{"formula": "HfO2 (hafnium oxide)", "case": "Hf PKA, monoclinic baddeleyite structure, axes a < b < c, β = 99°, bonded to 7 O, 192-atom cell at 0 K, kicked along [1 0.27 -0.19], 39° from pointing at a bonded neighbour, on a line that passes 0.9 Å from the O atom 4.3 Å ahead, one trajectory after a recoil of 11.9 eV", "xc": "r²SCAN molecular dynamics", "remark": "may be off, as a trajectory didn't conserve energy well", "primary knock-on atom (PKA) kinetic energy E_k at a simulation time of 93.45 fs [eV]": 0.41, "primary knock-on atom (PKA) kinetic energy E_k at a simulation time of 138.45 fs [eV]": 0.22, "primary knock-on atom (PKA) kinetic energy E_k at a simulation time of 205.95 fs [eV]": 1.69, "primary knock-on atom (PKA) kinetic energy E_k at a simulation time of 310.94 fs [eV]": 0.05, "primary knock-on atom (PKA) kinetic energy E_k at a simulation time of 464.69 fs [eV]": 0.05, "primary knock-on atom (PKA) kinetic energy E_k at a simulation time of 693.43 fs [eV]": 0.02}
{"formula": "bare Ru(0001) surface", "case": "reaction Ru(tmm)(CO)3 → C7H5O3Ru* + H* (by C-H scission; Ru(tmm)(CO)3 = tricarbonyl(trimethylenemethane)ruthenium) at a full inhibitor layer of butylphosphonic acid (bound by BuPO3H2 → PC4H10O3* + ½ H2; 5.7 per nm²), less one molecule per cell,, surface cell area 1.57 nm²", "xc": "r²SCAN+rVV10", "remark": "the reference layer relaxed to a lower form", "r‡(C–H) for the reacting atoms [Å]": 1.58, "r‡(H–Ru) for the reacting atoms [Å]": 1.62, "r‡(C–Ru) for the reacting atoms [Å]": 2.07}
{"formula": "amorphous InGaZnO4 of low density (5.53 g/cm³)", "case": "O atom (bonded to 1 Ga and 2 Zn; 2.49 Å from the defect) at an O vacancy holding two H (charge 0; as two H on metals; the missing O was bonded to 2 In and 2 Zn; nearest metals In at 2.0 Å, Zn at 2.2 Å, In at 2.3 Å, Zn at 2.5 Å and Zn at 3.5 Å)", "xc": "HSE06 on r²SCAN geometries", "remark": "such values missed their lab check; a learned potential made the glass", "¹⁷O quadrupole coupling constant (C_Q) [MHz]": 5.35}
{"formula": "Sc(MeCp) adsorbed on Al/Sc-terminated Al3Sc(111)", "xc": "rev-vdW-DF2", "remark": "this method missed its lab check", "E_f [reference phases: Sc(s), CH4(g), H2(g)] [eV]": 3.98}
{"formula": "Ir_4 cluster on α-cristobalite SiO2(101) (4.9 NH2/nm²)", "case": "no chemical reaction with the support", "xc": "PBEsol", "remark": "the same calculation in r2SCAN+rVV10 missed its lab check; may include a change of the surface itself; rests on an intact structure that is metastable against reacting with the surface; the surface is metastable, as it has a lower form", "energy of the heaped or upright form less the flat-lying form [eV]": 0.18}
{"formula": "orthorhombic (Pca2_1) Hf0.5Zr0.5O2(111) ferroelectric capacitor with Ru(0001) electrodes at zero bias", "case": "6 cation monolayers, chemically ordered, hcp Ru epitaxially strained to the film, sharp interfaces, monodomain, P referenced to Fm-3m fluorite, 1/2 ML N added at the top interface (1 ML = one per outermost cation), P pointing down", "xc": "LDA on r²SCAN+rVV10 geometries", "remark": "not checked against measurements", "Φ_n(top interface) − Φ_n(stoichiometric top interface) [eV]": 0.27}
{"formula": "ethylbenzene adlayer on Mo(110)", "case": "1.75 nm² cell, PhEt: ethylbenzene", "xc": "RPBE//rev-vdW-DF2", "remark": "not checked against measurements; a forced packing, past saturation", "average adsorption energy per adsorbate at a coverage of 2.9 nm⁻² (negative if bound) [eV]": 0.14}
{"formula": "Si (silicon)", "case": "substitutional vanadium", "xc": "HSE06", "remark": "not converged with the cell's size; less sure for a partly filled d or f shell; this method missed its lab check", "acceptor ionization energy (0/−) [eV]": 0.43, "(0/−) defect level below the bottom of the conduction band [eV]": 0.71}
{"formula": "Te adatom on a freestanding 2H-WS2 monolayer", "xc": "HSE06", "remark": "such sites, shapes and spins missed their lab check", "N_↑ − N_↓ (q = +1) [Bohr magnetons]": 1, "shortest Te–S bond length, charge state +1 [Å]": 2.38, "Te atom height h relative to the outer atomic plane of the sheet at charge +1 [Å]": 2.33, "Bader (QTAIM) charge of the Te atom, q = +1 [e]": 0.44, "N_↑ − N_↓ (q = 0) [Bohr magnetons]": 0.0, "shortest Te–S bond length, charge state 0 [Å]": 2.34}
{"formula": "reaction Ni(EtCp)2(g) + Al(C2H5)3(g) → NiAl(s) + 2 cyclo[C(CHCH3)CHCHCHCH](g) + 3 C2H4(g) + 5/2 H2(g)", "xc": "r²SCAN+rVV10//rev-vdW-DF2", "remark": "this method missed its lab check, putting depositions too far uphill", "electronic energy of reaction [eV]": 3.69, "Gibbs reaction energy at 200 °C, all gases at 1 bar each [eV]": -0.54, "Gibbs reaction energy at 300 °C, all gases at 1 bar each [eV]": -1.27, "Gibbs reaction energy at 400 °C, all gases at 1 bar each [eV]": -2.00}
{"formula": "amorphous multicomponent oxide with In, Ga and Zn cations in a mole ratio of 4:2:3", "case": "O atom (bonded to 1 In and 2 Ga; 2.62 Å from the defect) at an O vacancy holding one H (charge -1; as H on metal; the missing O was bonded to 2 In and 2 Ga; nearest metals In at 1.5 Å, Zn at 1.7 Å, In at 2.3 Å, Ga at 2.8 Å and Ga at 3.7 Å)", "xc": "r²SCAN", "remark": "not checked against measurements; a learned potential made the glass; metals trap two of the electrons, and in HSE06 such forms are almost never as stable as charge +1; without the cell's charged background, about 0.2 eV higher per unit of positive charge; with the core hole its sign may differ", "initial-state O 1s binding energy relative to the average for oxygen in the defect-free film [eV]": 0.16, "O 1s binding energy shift in the initial-state approximation, relative to the same atom without the defect [eV]": 0.06}
{"formula": "bare W(110) surface", "case": "reaction Mo(NMe2)4 → Mo(NMe2)3* + NMe2* (Mo(NMe2)4 = tetrakis(dimethylamido)molybdenum) at a full inhibitor layer of aniline (bound by aniline → C6H6N* + ½ H2; 2.0 per nm²), less one molecule per cell,, surface cell area 1.48 nm²", "xc": "r²SCAN+rVV10", "r‡(Mo–N) for the reacting atoms [Å]": 2.80, "r‡(Mo–W) for the reacting atoms [Å]": 2.53, "r‡(N–W) for the reacting atoms [Å]": 2.15}